Compound  Case  Method  Remark  Result
near-interfacial V_O defect with one H atom added, a-HfO2 on a-Al2O3  5.0 Å deep in a-Al2O3, measured from interface 1  r2SCAN  one site in one model; one charge is only metastable; the glass itself may hold the carrier; the passivant doesn't stay bonded at the defect; the same calculation in HSE06 missed its lab check  ε(+2/+1) − E_VBM, a-HfO2 -0.31 eV
low-density amorphous InGaZnO4 (5.24 g/cm³)  O atom (bonded to 2 Ga and 1 Zn; 3.34 Å from the defect) at an O vacancy holding one H (charge -1; as H on metal; the missing O was bonded to 2 In and 1 Zn; nearest metals In at 1.5 Å, In at 1.8 Å, Zn at 2.1 Å, Ga at 3.3 Å and Zn at 3.5 Å)  HSE06 on r²SCAN geometries  such values missed their lab check; a learned potential made the glass; it may ionize in a larger cell; metals trap two of the electrons, and in HSE06 such forms are almost never as stable as charge +1  C_Q (e²qQ/h) of ¹⁷O 5.14 MHz
In adatom on Ir(111)  -  r²SCAN+rVV10  -  minimum adatom–Ir distance at the TS of the lowest-barrier hop 2.73 Å; transition-state height above the clean surface's topmost atom, for the lowest-barrier hop 2.37 Å; Bader partial charge at the lowest-barrier hop's transition state 0.56 e; absolute Hirshfeld spin moment of the adatom at the saddle point of the easiest hop 0.00 μB
a-Ga-Zn-O (cation ratio Ga:Zn = 1:5)  Zn atom (bonded to 4 O; 3.91 Å from the defect) (the lower in shift of 2 such) at an O vacancy holding two H (charge +2; as one H on metal and a hydroxyl; the missing O was bonded to 4 Zn; nearest metals Zn at 1.9 Å, Zn at 2.0 Å, Zn at 2.4 Å, Zn at 2.7 Å and Zn at 3.5 Å)  r2SCAN  not checked against measurements; a learned potential made the glass; without the cell's charged background, about 0.2 eV higher per unit of positive charge; with the core hole its sign may differ  Zn 1s BE shift (initial state only) vs. mean Zn BE of the defect-free film -0.11 eV; Zn 1s binding energy shift in the initial-state approximation, relative to the same atom without the defect 0.19 eV